Simulation summary

r2SCAN gives Al substituting for Ir at the metastable form of the coincidence interface of IrAl(110) with O-terminated α-quartz SiO2(0001) (substituting on the most open Ir site, one antisite atom per 1.27 nm², matched at 10:6 surface cells, rotated by 0°, SiO2 strained by 1.4% and -0.6%) (remark: not checked against measurements; an idealized interface, with no sites tried inside the SiO2; the partner has distorted; the clean interface may be only metastable; the host has moments that may be an artifact) a ΔE_seg from a substitutional site in bulk IrAl (negative = attractive) of -5.22 eV.